We ran r2SCAN on a ScBiSr₂O₆(101̄) slab (space group #14) and found that its surface energy is 1.27 J m⁻².
We ran r2SCAN on an Au₆Ag₉KRb₂(213̄0) slab (space group #191) and found that its surface energy is 0.72 J m⁻².
We ran r2SCAN on a GaBeBO₄(101) slab (space group #82) (remark: may be polar) and found that its surface energy is 1.03 J m⁻².
When the (102) surface of TlGa2I3 (space group P21/m) is calculated with r2SCAN+rVV10, the surface energy is 0.28 J m⁻².
We ran r2SCAN on a Ni₂CoFe(221) slab (space group #123) and found that its surface energy is 2.61 J m⁻².
We ran r2SCAN+rVV10 on a CsNaY₃O₂F₉(011) slab (space group #38) (remark: may be polar) and found that its surface energy is 0.79 J m⁻².
When the (10-10) surface of AgHg3 (space group P-6m2) is calculated with LDA, the surface energy is 0.47 J m⁻².
We ran r2SCAN on a SnScSbO₆(010) slab (space group #65) and found that its surface energy is 0.65 J m⁻².
We ran r2SCAN on the (2-10) surface of Pb2NiTeO6 (space group C2/m) and found that its surface energy is 0.77 J m⁻².
We ran r2SCAN on the (2-1-11) surface of InSnTaO6 (space group P312) and found that its surface energy is 1.38 J m⁻².
We ran r2SCAN on a BiTlSe₂(210) slab (space group #227) (remark: perhaps lowered by a distortion) and found that its surface energy is 0.25 J m⁻².
When a S(43̄1̄1) slab (space group #148) is calculated with r2SCAN+rVV10, the surface energy is 0.19 J m⁻².
When a Ba₃SiO₅(112) slab (space group #140) is calculated with r2SCAN, the surface energy is 0.78 J m⁻².
When a CdCaSi(110) slab (space group #216) is calculated with r2SCAN+rVV10, the surface energy is 0.85 J m⁻².
When the (100) surface of Ga2Se5 (space group I4/m) is calculated with r2SCAN+rVV10, the surface energy is 0.32 J m⁻².
We ran r2SCAN on an AlPtNb₆(321) slab (space group #200) and found that its surface energy is 2.42 J m⁻².